Relaxed structures from a DFT study of the reaction O-H* + Mn(iPr-amd)2 → O-Mn(iPr-amd)* + HiPr-amd (first ligand exchange; iPr-amd = N,N'-diisopropylacetamidinato) on α-cristobalite SiO2(101) with 4.9 single silanols per nm²

They can include metastable forms and reference structures, such as a clean host or a free molecule. Learned potentials proposed many of the starting structures, and made any amorphous part.

A slab (C16H50MnN4O64Si32, net moment 5 μB), relaxed in r2SCAN+rVV10 with the first 40 atoms held:
167
Lattice="12.8567 0 0 -2.0524 12.6918 0 0 0 30" pbc="T T F"
H 7.08 2.814 6
H 3.353 5.987 6
H -0.375 9.16 6
H 8.755 12.333 6
H 1.73 0.184 6.474
H 10.859 3.357 6.474
H 7.132 6.53 6.474
H 3.405 9.703 6.474
O 5.86 1.102 7.332
O 2.133 4.275 7.332
O 11.262 7.448 7.332
O 7.535 10.621 7.332
Si 6.589 2.542 7.355
Si 2.862 5.715 7.355
Si -0.866 8.888 7.355
Si 8.264 12.061 7.355
Si 2.254 0.295 7.843
O 9.267 0.518 7.774
Si 11.383 3.467 7.843
O 5.539 3.691 7.774
Si 7.656 6.64 7.843
O 1.812 6.864 7.774
Si 3.929 9.813 7.843
O 10.941 10.037 7.774
O 0 2.816 7.898
O 9.129 5.989 7.898
O 5.402 9.162 7.898
O 1.675 12.335 7.898
Si 5.232 0.017 8.345
O 2.383 1.84 8.29
Si 1.505 3.19 8.345
O 11.512 5.013 8.29
Si 10.634 6.363 8.345
O 7.785 8.186 8.29
Si 6.907 9.536 8.345
O 4.058 11.358 8.29
O 7.806 2.577 8.414
O 4.078 5.75 8.414
O 0.351 8.923 8.414
O 9.481 12.096 8.414
Si 9.105 1.718 8.858
O 10.408 2.674 8.864
Si 5.379 4.894 8.855
O 6.682 5.847 8.864
Si 1.65 8.066 8.851
O 2.953 9.02 8.864
Si 10.778 11.237 8.853
O -0.775 12.192 8.864
O 5.237 0.641 9.838
O 1.508 3.828 9.823
O 10.654 7.007 9.822
O 6.957 10.194 9.809
O 1.456 7.49 10.349
O 10.57 10.659 10.346
O 8.913 1.16 10.364
O 5.193 4.344 10.366
O 9.232 5.306 11.224
O 5.465 8.506 11.15
Si 6.251 9.924 11.224
Si 4.571 0.41 11.291
O 0.065 2.161 11.264
Si 0.84 3.585 11.266
Si 9.981 6.746 11.259
O 1.692 11.708 11.263
O 5.222 11.127 11.531
O 3.595 1.649 11.642
O -0.179 4.792 11.603
O 8.936 7.929 11.596
Si 9.363 1.338 11.913
Si 5.659 4.565 11.904
Si 1.926 7.712 11.883
Si 11.033 10.852 11.886
O 3.405 7.118 12.131
O -0.352 10.237 12.119
O 10.844 0.753 12.163
O 7.129 3.962 12.165
O 9.46 2.898 12.33
O 5.776 6.131 12.288
Si 4.951 7.515 12.333
O 2.037 9.278 12.255
O -1.707 12.415 12.273
O 5.73 0.378 12.423
Si 12.396 1.115 12.398
O 2.013 3.634 12.375
Si 8.684 4.311 12.389
O 11.141 6.79 12.387
O 7.391 9.927 12.368
Si 1.183 10.645 12.384
Si -0.396 5.925 12.743
Si 8.708 9.061 12.738
Si 5.001 12.192 12.736
O 8.311 0.516 12.831
Si 3.334 2.789 12.764
O 0.881 6.914 12.83
O 9.982 10.051 12.82
O 4.609 3.783 12.855
O 5.186 8.304 13.743
O 8.931 5.051 13.823
O -0.215 1.791 13.861
O 1.365 11.299 13.858
H 4.869 10.37 14.042
H 6.069 8.247 14.138
O 4.711 11.328 14.093
H 0.697 1.758 14.184
O 2.924 2.141 14.195
H 9.841 5.021 14.154
O -0.752 5.221 14.169
O 8.345 8.341 14.153
H 8.682 7.448 14.294
H 2.235 11.218 14.268
H -0.34 4.374 14.369
H 7.823 11.532 14.405
H 3.488 1.492 14.626
H 9.903 1.234 14.971
H 2.965 9.188 14.96
H 9.413 11.993 15.039
H 8.581 2.726 15.065
H 2.505 6.922 15.124
C 8.356 11.879 15.291
H 6.911 3.173 15.44
C 9.815 0.499 15.786
C 7.799 2.667 15.819
H 4.126 7.081 15.807
H 0.724 8.747 15.817
H 3.798 0.17 15.989
H 5.032 2.393 15.985
C 3.077 7.335 15.959
C 2.885 8.859 16.003
N 8.427 0.275 16.128
H 8.269 11.113 16.067
C 7.512 1.236 16.169
H 1.312 10.292 16.445
N 6.298 0.792 16.513
C 1.469 9.213 16.467
H 11.656 1.201 16.698
H 8.151 3.221 16.692
N 3.914 9.621 16.7
Mn 4.932 11.511 16.666
C 5.176 1.658 16.795
C 3.928 0.785 16.886
H 2.724 6.844 16.866
C 10.614 1.029 16.979
H 3.027 1.382 17.041
H 10.197 1.966 17.351
H 1.287 8.868 17.487
H 4.03 0.088 17.722
H 10.591 0.301 17.794
C 4.293 9.419 17.965
C 5.355 2.433 18.102
H 6.219 3.096 18.056
H 4.472 3.039 18.324
N 5.081 10.386 18.429
H 4.432 7.34 18.464
H 2.832 8.021 18.705
C 3.896 8.23 18.798
H 7.704 9.871 18.791
H 5.51 1.729 18.923
H 6.793 8.444 19.298
H 6.767 12.22 19.289
C 7.05 9.47 19.57
C 5.796 10.338 19.684
H 4.126 8.387 19.85
C 6.159 11.765 20.076
H 5.26 12.371 20.194
H 7.606 9.447 20.51
H 5.162 9.924 20.483
H 6.724 11.788 21.009

A slab (C16H50MnN4O64Si32, net moment 5 μB), relaxed in r2SCAN+rVV10 with the first 40 atoms held:
167
Lattice="12.8567 0 0 -2.0524 12.6918 0 0 0 30" pbc="T T F"
H 7.08 2.814 6
H 3.353 5.987 6
H -0.375 9.16 6
H 8.755 12.333 6
H 1.73 0.184 6.474
H 10.859 3.357 6.474
H 7.132 6.53 6.474
H 3.405 9.703 6.474
O 5.86 1.102 7.332
O 2.133 4.275 7.332
O 11.262 7.448 7.332
O 7.535 10.621 7.332
Si 6.589 2.542 7.355
Si 2.862 5.715 7.355
Si -0.866 8.888 7.355
Si 8.264 12.061 7.355
Si 2.254 0.295 7.843
O 9.267 0.518 7.774
Si 11.383 3.467 7.843
O 5.539 3.691 7.774
Si 7.656 6.64 7.843
O 1.812 6.864 7.774
Si 3.929 9.813 7.843
O 10.941 10.037 7.774
O 0 2.816 7.898
O 9.129 5.989 7.898
O 5.402 9.162 7.898
O 1.675 12.335 7.898
Si 5.232 0.017 8.345
O 2.383 1.84 8.29
Si 1.505 3.19 8.345
O 11.512 5.013 8.29
Si 10.634 6.363 8.345
O 7.785 8.186 8.29
Si 6.907 9.536 8.345
O 4.058 11.358 8.29
O 7.806 2.577 8.414
O 4.078 5.75 8.414
O 0.351 8.923 8.414
O 9.481 12.096 8.414
Si 9.102 1.719 8.846
Si 5.381 4.892 8.847
O 10.41 2.669 8.866
O 6.68 5.85 8.863
Si 1.649 8.066 8.86
O 2.954 9.019 8.863
Si 10.774 11.238 8.851
O -0.774 12.187 8.867
O 5.273 0.631 9.835
O 1.546 3.781 9.849
O 10.7 7.021 9.811
O 6.904 10.187 9.829
O 8.866 1.145 10.334
O 5.218 4.29 10.336
O 10.514 10.684 10.345
O 1.46 7.511 10.368
O 9.301 5.259 11.138
Si 10.038 6.7 11.236
O 5.503 8.488 11.223
Si 4.644 0.372 11.294
O 0.147 2.085 11.302
Si 0.926 3.505 11.311
Si 6.284 9.904 11.291
O 1.799 11.652 11.286
O 3.616 1.575 11.628
O 8.975 7.859 11.589
O -0.1 4.703 11.654
O 5.274 11.077 11.747
Si 9.413 1.312 11.845
Si 5.732 4.51 11.854
Si 1.946 7.686 11.908
O -0.319 10.181 11.93
Si 11.057 10.802 11.863
O 10.872 0.633 11.965
O 7.213 3.91 12.093
O 3.426 7.072 12.103
O 9.587 2.87 12.25
O 5.826 6.075 12.216
Si 8.769 4.26 12.305
Si 4.975 7.441 12.347
O 5.809 0.403 12.412
Si 12.383 1.037 12.366
O 2.085 3.508 12.442
O 11.193 6.715 12.367
O 2.026 9.235 12.356
O 7.477 9.874 12.385
Si 1.179 10.611 12.369
O -1.692 12.342 12.363
Si 8.777 8.985 12.736
O 8.394 0.569 12.845
Si 3.448 2.703 12.778
O 4.7 3.725 12.817
Si -0.349 5.859 12.759
O 0.921 6.851 12.847
O 10.062 9.962 12.826
Si 5.072 12.252 12.849
O 9.023 5.018 13.733
O 12.475 1.792 13.808
O 5.167 8.081 13.822
O 1.234 11.246 13.855
H 9.943 5 14.043
H 1.098 12.191 13.979
H 6.064 8.261 14.128
O 3.302 1.963 14.221
O -0.737 5.164 14.185
H 8.683 7.301 14.193
O 8.463 8.241 14.15
H -0.352 4.298 14.36
O 4.857 11.726 14.355
H 12.219 1.279 14.581
H 8.72 11.895 14.608
H 4.89 10.811 14.745
H 4.028 2.059 14.842
H 3.008 9.337 14.839
H 8.161 2.416 15.096
H 5.891 3.188 15.082
H 6.977 4.571 15.142
C 9.05 12.07 15.634
C 6.613 3.712 15.71
H 10.144 12.133 15.653
C 2.844 9.235 15.911
H 10.673 0.329 15.974
C 7.769 2.768 16.058
H 9.331 4.272 16.108
H 2.082 8.47 16.07
H 4.495 7.929 16.197
H 9.024 10.013 16.179
H 2.457 10.188 16.283
N 5.11 9.934 16.366
H 6.48 7.599 16.517
N 7.13 10.877 16.467
C 8.573 10.942 16.549
H 6.088 4.085 16.59
C 4.138 8.875 16.624
C 6.422 9.758 16.575
Mn 5.466 12.133 16.636
N 7.348 1.555 16.745
C 8.935 3.484 16.75
H 8.068 8.371 16.662
H 9.735 2.77 16.958
C 7.025 8.434 16.958
H 8.647 3.945 17.694
C 6.991 1.496 18.031
H 6.975 8.318 18.043
C 9.033 11.177 17.987
H 10.12 11.263 18.049
C 3.875 8.658 18.113
H 3.162 7.843 18.259
H 6.719 3.619 18.387
H 8.586 12.099 18.37
N 6.879 0.254 18.487
H 3.452 9.561 18.555
H 8.714 10.358 18.634
H 4.786 8.409 18.66
C 6.73 2.681 18.928
H 2.687 11.487 19.215
H 5.77 2.563 19.432
H 4.378 0.486 19.553
H 7.496 2.744 19.705
H 5.142 10.612 19.685
C 4.409 12.635 19.838
C 2.914 12.319 19.884
C 5.245 11.468 20.354
H 6.3 11.743 20.389
H 6.645 0.797 20.504
H 2.592 12.05 20.893
H 4.928 11.166 21.355

A slab (C16H50MnN4O64Si32, net moment 5 μB), relaxed in r2SCAN+rVV10 with the first 40 atoms held:
167
Lattice="12.8567 0 0 -2.0524 12.6918 0 0 0 30" pbc="T T F"
H 7.08 2.814 6
H 3.353 5.987 6
H -0.375 9.16 6
H 8.755 12.333 6
H 1.73 0.184 6.474
H 10.859 3.357 6.474
H 7.132 6.53 6.474
H 3.405 9.703 6.474
O 5.86 1.102 7.332
O 2.133 4.275 7.332
O 11.262 7.448 7.332
O 7.535 10.621 7.332
Si 6.589 2.542 7.355
Si 2.862 5.715 7.355
Si -0.866 8.888 7.355
Si 8.264 12.061 7.355
Si 2.254 0.295 7.843
O 9.267 0.518 7.774
Si 11.383 3.467 7.843
O 5.539 3.691 7.774
Si 7.656 6.64 7.843
O 1.812 6.864 7.774
Si 3.929 9.813 7.843
O 10.941 10.037 7.774
O 0 2.816 7.898
O 9.129 5.989 7.898
O 5.402 9.162 7.898
O 1.675 12.335 7.898
Si 5.232 0.017 8.345
O 2.383 1.84 8.29
Si 1.505 3.19 8.345
O 11.512 5.013 8.29
Si 10.634 6.363 8.345
O 7.785 8.186 8.29
Si 6.907 9.536 8.345
O 4.058 11.358 8.29
O 7.806 2.577 8.414
O 4.078 5.75 8.414
O 0.351 8.923 8.414
O 9.481 12.096 8.414
Si 10.773 11.237 8.848
Si 9.107 1.72 8.854
O 10.409 2.675 8.863
Si 5.378 4.893 8.855
O 6.681 5.847 8.864
Si 1.649 8.065 8.854
O 2.953 9.019 8.865
O -0.774 12.186 8.866
O 5.259 0.623 9.846
O 1.533 3.835 9.82
O 10.666 7.009 9.82
O 6.941 10.175 9.822
O 10.509 10.661 10.331
O 8.924 1.164 10.361
O 5.194 4.332 10.363
O 1.451 7.498 10.356
O 0.142 2.104 11.213
O 9.24 5.291 11.193
O 5.489 8.485 11.209
Si 4.619 0.37 11.307
Si 0.88 3.546 11.26
Si 9.998 6.724 11.254
Si 6.275 9.903 11.258
O 1.737 11.67 11.263
O -0.167 4.724 11.616
O 8.952 7.898 11.609
O 5.252 11.101 11.602
O 3.625 1.594 11.661
Si 9.405 1.35 11.898
Si 5.674 4.534 11.898
Si 1.922 7.682 11.895
Si 11.034 10.814 11.851
O -0.35 10.168 11.956
O 10.889 0.759 12.118
O 7.151 3.934 12.139
O 3.405 7.092 12.117
O 9.51 2.908 12.318
O 5.78 6.095 12.298
O 2.012 9.239 12.322
Si 1.153 10.61 12.341
O -1.679 12.368 12.275
O 5.774 0.345 12.442
Si 12.447 1.086 12.36
O 2.051 3.594 12.373
Si 8.701 4.302 12.366
O 11.159 6.739 12.38
Si 4.949 7.475 12.362
O 7.433 9.903 12.385
Si -0.387 5.865 12.746
O 8.358 0.548 12.83
Si 3.367 2.743 12.771
O 0.891 6.854 12.832
Si 8.74 9.026 12.756
O 10.025 10.006 12.823
Si 5.068 12.198 12.785
O 4.641 3.737 12.855
O -0.153 1.801 13.805
O 8.932 5.059 13.796
O 5.128 8.208 13.808
O 1.238 11.351 13.782
H 0.76 1.767 14.128
H 9.838 5.024 14.136
O 2.969 2.095 14.208
O -0.748 5.158 14.17
H 6.004 8.205 14.215
O 8.404 8.302 14.174
H 4.86 10.463 14.177
O 4.929 11.427 14.209
H 8.049 11.703 14.242
H -0.396 4.274 14.324
H 8.675 7.38 14.263
H 3.468 1.344 14.547
H 1.469 10.817 14.549
H 3.161 9.322 14.784
H 9.666 12.141 14.824
H 10.07 1.359 14.885
H 7.29 2.734 14.856
C 8.622 12.017 15.115
H 8.91 2.905 15.529
H 1.706 8.736 15.606
C 10.1 0.613 15.693
C 2.634 9.299 15.737
H 4.349 0.05 15.795
C 7.887 2.629 15.768
H 8.566 11.219 15.859
H 2.399 10.324 16.048
N 8.771 0.329 16.187
H 5.406 2.266 16.171
C 7.795 1.219 16.281
H 11.998 1.378 16.425
H 7.494 3.343 16.492
H 3.764 7.663 16.49
C 4.279 0.551 16.766
N 6.679 0.724 16.824
H 3.324 1.076 16.844
C 10.997 1.159 16.805
C 3.496 8.678 16.825
Mn 5.451 11.488 16.906
C 5.463 1.494 16.954
N 4.682 9.497 17.006
H 10.578 2.073 17.232
H 2.25 12.462 17.531
H 11.082 0.425 17.609
H 8.726 8.836 17.694
H 9.119 10.552 17.797
H 5.132 7.038 17.913
H 1.773 7.965 17.949
C 5.624 9.144 17.896
C 2.668 8.572 18.109
C 5.381 2.187 18.315
H 6.821 7.413 18.278
N 6.42 10.136 18.254
H 4.457 2.762 18.415
C 5.79 7.741 18.418
H 2.356 9.571 18.426
C 8.841 9.675 18.384
H 6.226 2.863 18.46
H 3.237 8.126 18.925
H 5.414 1.438 19.11
H 9.661 9.451 19.07
C 7.545 9.949 19.149
H 7.821 12.073 19.376
H 5.585 7.694 19.49
H 7.359 9.096 19.817
C 7.687 11.196 20.014
H 6.789 11.353 20.614
H 8.546 11.118 20.682

A slab (C16H50MnN4O64Si32, net moment 5 μB), relaxed in r2SCAN+rVV10 with the first 40 atoms held:
167
Lattice="12.8567 0 0 -2.0524 12.6918 0 0 0 30" pbc="T T F"
H 7.08 2.814 6
H 3.353 5.987 6
H -0.375 9.16 6
H 8.755 12.333 6
H 1.73 0.184 6.474
H 10.859 3.357 6.474
H 7.132 6.53 6.474
H 3.405 9.703 6.474
O 5.86 1.102 7.332
O 2.133 4.275 7.332
O 11.262 7.448 7.332
O 7.535 10.621 7.332
Si 6.589 2.542 7.355
Si 2.862 5.715 7.355
Si -0.866 8.888 7.355
Si 8.264 12.061 7.355
Si 2.254 0.294 7.843
O 9.266 0.518 7.774
Si 11.383 3.467 7.843
O 5.539 3.691 7.774
Si 7.656 6.64 7.843
O 1.812 6.864 7.774
Si 3.929 9.813 7.843
O 10.942 10.037 7.774
O 0 2.816 7.898
O 9.129 5.989 7.898
O 5.402 9.162 7.898
O 1.675 12.335 7.898
Si 5.232 0.017 8.345
O 2.383 1.84 8.29
Si 1.505 3.19 8.345
O 11.512 5.013 8.29
Si 10.634 6.363 8.345
O 7.785 8.186 8.29
Si 6.907 9.536 8.345
O 4.058 11.358 8.29
O 7.806 2.577 8.414
O 4.078 5.75 8.414
O 0.351 8.923 8.414
O 9.48 12.096 8.414
Si 5.379 4.893 8.849
Si 10.783 11.238 8.849
Si 9.105 1.72 8.856
O 10.408 2.675 8.863
O 6.679 5.85 8.863
Si 1.647 8.063 8.851
O 2.953 9.016 8.865
O -0.776 12.198 8.864
O 5.212 0.674 9.819
O 1.542 3.841 9.819
O 10.659 7.004 9.824
O 6.927 10.154 9.836
O 5.201 4.31 10.344
O 1.423 7.47 10.336
O 10.615 10.643 10.341
O 8.921 1.161 10.363
O 0.063 2.179 11.2
O 9.188 5.351 11.234
Si 4.587 0.436 11.288
Si 0.86 3.587 11.251
Si 9.983 6.762 11.262
O 5.434 8.563 11.308
Si 6.261 9.955 11.29
O 1.775 11.696 11.279
O -0.164 4.794 11.581
O 8.972 7.972 11.602
O 5.285 11.2 11.597
O 3.568 1.629 11.678
Si 9.406 1.376 11.895
Si 5.664 4.555 11.875
Si 1.917 7.674 11.864
Si 11.092 10.877 11.87
O 10.878 0.765 12.134
O 3.379 7.026 12.068
O 7.128 3.935 12.157
O 5.79 6.125 12.222
O 2.051 9.234 12.233
O -0.3 10.267 12.16
O -1.654 12.453 12.203
Si 12.428 1.136 12.344
O 9.517 2.944 12.272
O 5.794 0.486 12.357
O 1.989 3.585 12.403
Si 8.675 4.316 12.378
O 11.138 6.766 12.398
Si 4.9 7.465 12.378
O 7.425 9.935 12.417
Si 1.262 10.637 12.398
Si -0.394 5.902 12.738
Si 3.341 2.781 12.8
O 4.59 3.808 12.823
O 0.869 6.908 12.84
Si 8.766 9.094 12.754
O 10.021 10.113 12.813
Si 5.045 12.309 12.758
O 8.378 0.598 12.867
O -0.189 1.822 13.807
O 8.906 5.016 13.838
O 1.627 11.303 13.82
O 4.973 8.048 13.89
H 0.714 1.786 14.156
H 9.819 5 14.157
O -0.722 5.164 14.157
H 8.668 7.427 14.238
O 8.54 8.382 14.198
H 5.794 8.459 14.181
O 4.795 11.607 14.196
O 3.007 2.179 14.264
H -0.397 4.261 14.26
H 3.878 11.325 14.33
H 6.162 1.936 14.499
H -0.975 12.097 14.606
H 1.196 11.033 14.69
H 3.683 1.874 14.902
H -0.803 9.618 14.944
H 10.317 11.381 15.028
H 5.654 3.519 15.091
C 6.302 2.666 15.301
H 7.337 3.012 15.264
C -1.532 11.583 15.39
H 0.597 8.093 15.752
C -0.821 10.306 15.805
H 2.336 8.025 16.047
H 4.367 9.222 16.103
H 6.908 0.137 16.225
N 0.544 10.696 16.179
H -1.597 12.254 16.249
C 1.379 8.346 16.464
H 0.144 1.664 16.634
C 5.981 2.039 16.649
H 0.992 3.21 16.641
H 10.251 9.423 16.637
N 4.611 1.503 16.691
C 1.416 9.824 16.733
C 11.277 9.636 16.947
H 5.007 10.672 16.877
C 6.965 0.924 16.977
H 7.988 1.306 16.986
H 4.446 4.133 17.053
C 4.648 9.659 17.063
Mn 1.555 12.345 17.082
C 0.492 2.476 17.276
H -1.12 8.697 17.257
C 3.663 2.154 17.385
H 6.089 2.81 17.422
H 1.215 7.775 17.381
H 5.473 9.073 17.477
N 2.341 10.418 17.462
H 2.776 4.094 17.623
H -0.383 2.95 17.727
C 3.751 3.62 17.714
N 2.651 1.386 17.763
H -1.61 10.303 17.813
H 6.75 0.494 17.958
C 3.465 9.683 18.027
H 3.156 8.648 18.224
C 1.439 1.935 18.351
H 0.495 0.005 18.539
H 4.088 3.762 18.744
H 1.699 2.759 19.03
C 0.76 0.852 19.176
H 4.144 11.358 19.204
C 3.846 10.319 19.357
H -0.154 1.228 19.639
H 4.683 9.789 19.814
H 1.426 0.49 19.962
H 3.004 10.304 20.051

A slab (C8H32MnN2O64Si32, net moment 5 μB), relaxed in r2SCAN+rVV10 with the first 40 atoms held:
139
Lattice="12.8567 0 0 -2.0524 12.6918 0 0 0 30" pbc="T T F"
H 7.08 2.814 6
H 3.353 5.987 6
H -0.375 9.16 6
H 8.755 12.333 6
H 1.73 0.184 6.474
H 10.859 3.357 6.474
H 7.132 6.53 6.474
H 3.405 9.703 6.474
O 5.86 1.102 7.332
O 2.133 4.275 7.332
O 11.262 7.448 7.332
O 7.535 10.621 7.332
Si 6.589 2.542 7.355
Si 2.862 5.715 7.355
Si -0.866 8.888 7.355
Si 8.264 12.061 7.355
Si 2.254 0.295 7.843
O 9.267 0.518 7.774
Si 11.383 3.467 7.843
O 5.539 3.691 7.774
Si 7.656 6.64 7.843
O 1.812 6.864 7.774
Si 3.929 9.813 7.843
O 10.941 10.037 7.774
O 0 2.816 7.898
O 9.129 5.989 7.898
O 5.402 9.162 7.898
O 1.675 12.335 7.898
Si 5.232 0.017 8.345
O 2.383 1.84 8.29
Si 1.505 3.19 8.345
O 11.512 5.013 8.29
Si 10.634 6.363 8.345
O 7.785 8.186 8.29
Si 6.907 9.536 8.345
O 4.058 11.358 8.29
O 7.806 2.577 8.414
O 4.078 5.75 8.414
O 0.351 8.923 8.414
O 9.481 12.096 8.414
Si 9.105 1.72 8.851
O 10.408 2.675 8.865
Si 5.377 4.893 8.854
O 6.682 5.845 8.865
Si 1.651 8.068 8.855
O 2.957 9.016 8.862
Si 10.778 11.236 8.855
O -0.778 12.195 8.863
O 5.268 0.657 9.824
O 1.512 3.818 9.831
O 10.668 6.993 9.83
O 6.928 10.175 9.824
O 10.562 10.664 10.349
O 8.906 1.158 10.353
O 5.181 4.333 10.36
O 1.458 7.509 10.359
O 9.213 5.298 11.21
O 5.51 8.476 11.238
O 1.747 11.659 11.193
Si 4.577 0.374 11.253
O 0.047 2.155 11.267
Si 0.85 3.561 11.272
Si 9.99 6.722 11.261
Si 6.272 9.907 11.268
O 3.574 1.603 11.583
O -0.167 4.769 11.622
O 8.964 7.916 11.608
O 5.236 11.097 11.614
Si 9.382 1.334 11.889
Si 5.655 4.518 11.897
Si 1.94 7.751 11.89
Si 11.079 10.831 11.879
O 10.85 0.712 12.118
O 7.134 3.912 12.124
O 3.403 7.105 12.125
O -0.309 10.217 12.054
O 9.509 2.896 12.306
O 5.758 6.073 12.319
O 2.058 9.294 12.299
O -1.687 12.397 12.284
O 5.741 0.399 12.393
Si 12.4 1.078 12.379
O 2.017 3.57 12.39
Si 8.68 4.281 12.358
O 11.135 6.711 12.408
Si 4.946 7.47 12.384
O 7.442 9.933 12.383
Si 1.213 10.69 12.419
Si 3.347 2.715 12.732
Si -0.352 5.92 12.742
Si 8.751 9.055 12.746
O 8.325 0.552 12.827
O 4.622 3.699 12.839
O 0.891 6.937 12.833
O 10.033 10.032 12.829
Si 5.017 12.227 12.754
O 8.897 5.01 13.808
O 5.141 8.189 13.836
O 1.394 11.42 13.797
O -0.137 1.687 13.863
H 12.4 2.574 14.063
O 3.095 1.968 14.172
H 9.781 4.933 14.185
O -0.569 5.148 14.175
H 6.045 8.203 14.181
O 8.399 8.328 14.163
H 4.719 10.565 14.218
O 4.764 11.529 14.201
H 2.162 1.758 14.33
H 8.687 7.413 14.261
H 6.752 2.384 14.372
Mn 4.392 0.034 14.872
H -0.104 5.502 14.935
H 6.939 4.553 15.328
C 6.688 2.409 15.466
H 5.255 4.031 15.494
H 8.827 2.74 15.552
H 8.35 1.038 15.677
N 5.684 1.405 15.784
C 6.277 3.841 15.826
C 8.088 2.054 15.976
N 4.181 0.249 16.937
H 6.33 4.037 16.897
H -0.497 12.453 16.882
C 5.141 1.174 16.976
H 8.163 2.118 17.063
H 1.124 10.515 17.356
H 1.827 1.329 17.655
C 1.911 0.25 17.794
C 1.311 12.543 18.059
H 6.457 2.409 18.161
C 5.533 1.854 18.261
C 1.426 11.035 18.269
H 2.457 10.754 18.491
H 4.749 2.545 18.579
H -0.795 12.645 18.618
H 3.689 0.353 18.979
H 5.658 1.115 19.054
H 0.786 10.698 19.087

A slab (C8H32MnN2O64Si32, net moment 5 μB), relaxed in r2SCAN+rVV10 with the first 40 atoms held:
139
Lattice="12.8567 0 0 -2.0524 12.6918 0 0 0 30" pbc="T T F"
H 7.08 2.814 6
H 3.353 5.987 6
H -0.375 9.16 6
H 8.755 12.333 6
H 1.73 0.184 6.474
H 10.859 3.357 6.474
H 7.132 6.53 6.474
H 3.405 9.703 6.474
O 5.86 1.102 7.332
O 2.133 4.275 7.332
O 11.262 7.448 7.332
O 7.535 10.621 7.332
Si 6.589 2.542 7.355
Si 2.862 5.715 7.355
Si -0.866 8.888 7.355
Si 8.264 12.061 7.355
Si 2.254 0.295 7.843
O 9.267 0.518 7.774
Si 11.383 3.467 7.843
O 5.539 3.691 7.774
Si 7.656 6.64 7.843
O 1.812 6.864 7.774
Si 3.929 9.813 7.843
O 10.941 10.037 7.774
O 0 2.816 7.898
O 9.129 5.989 7.898
O 5.402 9.162 7.898
O 1.675 12.335 7.898
Si 5.232 0.017 8.345
O 2.383 1.84 8.29
Si 1.505 3.19 8.345
O 11.512 5.013 8.29
Si 10.634 6.363 8.345
O 7.785 8.186 8.29
Si 6.907 9.536 8.345
O 4.058 11.358 8.29
O 7.806 2.577 8.414
O 4.078 5.75 8.414
O 0.351 8.923 8.414
O 9.481 12.096 8.414
Si 9.104 1.719 8.849
O 10.409 2.673 8.866
Si 5.38 4.894 8.855
O 6.682 5.847 8.864
Si 1.65 8.068 8.858
O 2.957 9.016 8.861
Si 10.778 11.235 8.852
O -0.78 12.197 8.864
O 5.265 0.658 9.824
O 1.509 3.803 9.839
O 10.661 7.009 9.821
O 6.931 10.18 9.821
O 8.9 1.143 10.345
O 10.558 10.651 10.34
O 5.204 4.337 10.365
O 1.458 7.513 10.363
O 9.239 5.313 11.22
O 5.492 8.494 11.227
O 1.728 11.678 11.199
Si 4.569 0.387 11.253
O 0.056 2.182 11.335
Si 0.859 3.589 11.295
Si 9.988 6.751 11.256
Si 6.261 9.92 11.259
O 3.578 1.628 11.58
O -0.136 4.813 11.629
O 8.943 7.933 11.595
O 5.228 11.115 11.595
Si 9.372 1.331 11.879
Si 5.68 4.542 11.901
Si 1.93 7.757 11.898
Si 11.072 10.824 11.868
O 10.835 0.69 12.114
O 3.397 7.116 12.131
O -0.317 10.216 12.056
O 7.158 3.949 12.154
O 9.512 2.891 12.274
O 5.762 6.1 12.311
O 2.054 9.306 12.293
O -1.7 12.395 12.26
O 5.731 0.406 12.396
Si 12.379 1.072 12.38
O 2.033 3.593 12.411
Si 8.715 4.293 12.371
O 11.14 6.787 12.39
Si 4.939 7.489 12.381
O 7.424 9.946 12.383
Si 1.204 10.696 12.42
Si 3.37 2.741 12.733
Si 8.734 9.067 12.739
Si 5.007 12.232 12.746
O 8.316 0.557 12.826
O 4.645 3.719 12.839
Si -0.379 5.958 12.753
O 0.884 6.951 12.845
O 10.019 10.042 12.825
O 8.978 4.989 13.824
O 5.145 8.216 13.828
O 1.377 11.428 13.8
O -0.219 1.737 13.861
H 9.898 4.983 14.126
O 3.144 1.993 14.177
O -0.747 5.257 14.182
H 6.047 8.208 14.175
O 8.376 8.35 14.158
H 4.734 10.55 14.193
O 4.75 11.516 14.184
H 8.741 7.473 14.315
H 2.216 1.793 14.357
H 6.785 2.367 14.363
H -0.215 4.505 14.457
H 12.286 1.246 14.609
Mn 4.421 0.015 14.866
H 7.004 4.523 15.369
C 6.733 2.381 15.458
H 8.872 2.704 15.501
H 5.312 4.012 15.489
H 8.389 1.003 15.655
N 5.734 1.372 15.778
C 6.326 3.807 15.838
C 8.141 2.024 15.947
N 4.196 0.255 16.926
H 6.357 3.977 16.915
H -0.046 11.472 16.889
C 5.196 1.141 16.97
H 8.235 2.101 17.032
H 1.568 0.419 17.396
C -0.002 12.185 17.717
H 2.093 10.406 17.829
C 1.452 12.448 18.094
H 6.567 2.295 18.179
C 5.612 1.79 18.264
H 4.862 2.523 18.571
C 2.112 11.169 18.612
H -0.564 11.774 18.558
H 3.514 0.503 18.9
H 3.155 11.346 18.879
H 5.682 1.045 19.057
H 1.591 10.778 19.489
